{"formula": "χ-WCo3", "case": "Ag replacing W, on 1 of 6 sublattice sites", "xc": "AM05", "density of states N(E) averaged over approximately EF ± 0.4 eV [states/eV per atom]": 1.087, "spin polarisation near the Fermi level [%]": -25.27, "total spin moment ms of the cell [μB]": 10.5, "highest spin moment of any atom [μB]": 0.905}
{"formula": "tetragonal TaVSi2AsP", "sg": "P4mm", "xc": "AM05", "density of states N(E) averaged over approximately EF ± 0.4 eV [states/eV per atom]": 0.282}
{"formula": "A15 Ta3Au", "sg": "Pm-3n", "case": "Sc replacing Ta, Sc doping level: 16.7%", "xc": "HSE", "density of states N(E) averaged over approximately EF ± 0.4 eV [states/eV per atom]": 0.637}
{"formula": "hexagonal Hf10In3Sb3", "sg": "P-62m", "case": "neutral C interstitial, 32-site supercell", "xc": "r²SCAN+rVV10", "density of states N(E) averaged over approximately EF ± 0.4 eV [states/eV per atom]": 0.542}
{"formula": "tetragonal Hf3Mn2Ir", "sg": "P4/mmm", "case": "Mo replacing Hf (next to 6 Hf and 8 Mn), Mo doping level: 16.7%", "xc": "r²SCAN", "density of states N(E) averaged over approximately EF ± 0.4 eV [states/eV per atom]": 0.358, "total spin moment ms of the cell [μB]": 0.000, "highest spin moment of any atom [μB]": 0.000}
{"formula": "Mg6Rh2Pt", "sg": "P-3m1", "case": "Ir substituting for Pt, 1 in 4", "xc": "OFR2", "density of states N(E) averaged over approximately EF ± 0.4 eV [states/eV per atom]": 0.315}
{"formula": "triclinic Sc3PTe", "sg": "P-1", "case": "neutral Sc vacancy (site 3 of 3), 30-site supercell", "xc": "r²SCAN+D3(BJ)", "density of states N(E) averaged over approximately EF ± 0.4 eV [states/eV per atom]": 0.751}
{"formula": "tetragonal TiTaCo2Al4", "sg": "P4mm", "xc": "r²SCAN", "density of states N(E) averaged over approximately EF ± 0.4 eV [states/eV per atom]": 0.617}
{"formula": "Mo2CoAl9", "sg": "P1", "case": "neutral Al vacancy (site 1 of 5), 36-atom cell", "xc": "SCAN+rVV10", "density of states N(E) averaged over approximately EF ± 0.4 eV [states/eV per atom]": 0.479}
{"formula": "tetragonal FeCo2Pt", "sg": "P4/mmm", "case": "Zn replacing Fe, Zn doping level: 25%", "xc": "MS-B86bl", "density of states N(E) averaged over approximately EF ± 0.4 eV [states/eV per atom]": 0.730, "spin polarisation near the Fermi level [%]": -55.30, "total spin moment ms of the cell [μB]": 24.71, "highest spin moment of any atom [μB]": 3.025}
{"formula": "rhombohedral MgFeC2O6", "sg": "R-3", "case": "Al replacing Fe, on 1 of 4 sublattice sites", "xc": "r²SCAN", "density of states N(E) averaged over approximately EF ± 0.4 eV [states/eV per atom]": 0.110, "spin polarisation near the Fermi level [%]": -99.98, "total spin moment ms of the cell [μB]": 11, "highest spin moment of any atom [μB]": 3.351}
{"formula": "rhombohedral La3Pd4", "sg": "R-3", "case": "Ba replacing La, on 1 of 12 sublattice sites", "xc": "mBEEF", "density of states N(E) averaged over approximately EF ± 0.4 eV [states/eV per atom]": 0.541}
{"formula": "tetragonal Fe3PtNi4", "sg": "I4/mmm", "xc": "r²SCAN-L", "density of states N(E) averaged over approximately EF ± 0.4 eV [states/eV per atom]": 0.744, "spin polarisation near the Fermi level [%]": -59.66, "highest spin moment of any atom [μB]": 2.876}
{"formula": "C15 TaV2", "xc": "vdW-DF-cx", "density of states N(E) averaged over approximately EF ± 0.4 eV [states/eV per atom]": 1.361}
{"formula": "cubic IrPdCuGa", "sg": "F-43m", "case": "Cd replacing Ga, on 1 of 8 sublattice sites", "xc": "LDA", "density of states N(E) averaged over approximately EF ± 0.4 eV [states/eV per atom]": 0.505}
{"formula": "monoclinic Ti3Co2Pd2As4", "sg": "Pm", "xc": "HSE03", "density of states N(E) averaged over approximately EF ± 0.4 eV [states/eV per atom]": 0.380}
{"formula": "TiV2Ir", "sg": "F-43m", "case": "neutral Ir vacancy, 32-atom cell", "xc": "GGA-PBEsol", "density of states N(E) averaged over approximately EF ± 0.4 eV [states/eV per atom]": 1.060, "spin polarisation near the Fermi level [%]": -2.39, "total spin moment ms of the cell [μB]": 1.386, "highest spin moment of any atom [μB]": 0.888}
{"formula": "orthorhombic Ta4NbWP6", "sg": "Imm2", "case": "neutral P vacancy (next to 2 Nb, 3 Ta and 1 W), 36-site supercell", "xc": "optPBE-vdW", "density of states N(E) averaged over approximately EF ± 0.4 eV [states/eV per atom]": 0.346}
{"formula": "tetragonal PtCu", "sg": "I41/amd", "xc": "HISS", "density of states N(E) averaged over approximately EF ± 0.4 eV [states/eV per atom]": 0.430}
{"formula": "hexagonal Pd3Ni7", "sg": "P-6m2", "xc": "LDA (VWN)", "density of states N(E) averaged over approximately EF ± 0.4 eV [states/eV per atom]": 1.661, "spin polarisation near the Fermi level [%]": -55.27, "highest spin moment of any atom [μB]": 0.730}
{"formula": "monoclinic Pd3Ag2Sn", "sg": "C2/m", "case": "Cd replacing Pd (next to 6 Ag, 4 Pd and 2 Sn), on 1 of 18 sublattice sites", "xc": "r²SCAN", "density of states N(E) averaged over approximately EF ± 0.4 eV [states/eV per atom]": 0.296}
{"formula": "Sc4IrPd3", "sg": "P4/mmm", "xc": "HSE", "density of states N(E) averaged over approximately EF ± 0.4 eV [states/eV per atom]": 0.461}
{"formula": "Ti2Ir2Co2GaAl", "sg": "P-4m2", "xc": "r²SCAN", "density of states N(E) averaged over approximately EF ± 0.4 eV [states/eV per atom]": 0.303, "spin polarisation near the Fermi level [%]": 92.15, "highest spin moment of any atom [μB]": 1.289}
{"formula": "trigonal Zr6CoSi2", "sg": "P31m", "xc": "HISS", "density of states N(E) averaged over approximately EF ± 0.4 eV [states/eV per atom]": 0.781}
{"formula": "Mg2Ti4CN", "sg": "P-3m1", "case": "P substituting for C, 1 in 4", "xc": "OFR2", "density of states N(E) averaged over approximately EF ± 0.4 eV [states/eV per atom]": 0.677}
{"formula": "B2 ruthenium aluminide", "xc": "HSE", "remark": "doubtful", "density of states N(E) averaged over approximately EF ± 0.4 eV [states/eV per atom]": 0.611}
{"formula": "La3Pt7Ag2", "sg": "C2/m", "case": "Cd substituting for Ag, 1 in 6", "xc": "r²SCAN", "remark": "doubtful: the average over energy may be far from the value at the Fermi level itself, and can even change the other way", "density of states N(E) averaged over approximately EF ± 0.4 eV [states/eV per atom]": 0.520}
{"formula": "TaMn2Si", "sg": "Fm-3m", "xc": "r²SCAN", "density of states N(E) averaged over approximately EF ± 0.4 eV [states/eV per atom]": 0.624, "spin polarisation near the Fermi level [%]": -88.55, "highest spin moment of any atom [μB]": 0.656}
{"formula": "tetragonal TiCo2Pt", "sg": "P4/mmm", "case": "neutral antisite Co on the Pt sublattice, 32-site supercell", "xc": "SOGGA", "density of states N(E) averaged over approximately EF ± 0.4 eV [states/eV per atom]": 1.008, "spin polarisation near the Fermi level [%]": -47.18, "total spin moment ms of the cell [μB]": 13.87, "highest spin moment of any atom [μB]": 1.143}
{"formula": "monoclinic TiMoNi4Si9", "sg": "Cm", "case": "neutral Ni vacancy (site 4 of 4), 45-site supercell", "xc": "r²SCAN", "density of states N(E) averaged over approximately EF ± 0.4 eV [states/eV per atom]": 0.388}
{"formula": "Ir3RhSn2", "sg": "Pmn21", "xc": "HSE", "density of states N(E) averaged over approximately EF ± 0.4 eV [states/eV per atom]": 0.393, "energy of mixing ΔE_mix (reference states: Rh2Sn and Ir2Sn, both in space group Pnma) [meV atom⁻¹]": 3.618}
{"formula": "WC-type ruthenium monoboride", "xc": "TM", "density of states N(E) averaged over approximately EF ± 0.4 eV [states/eV per atom]": 0.305}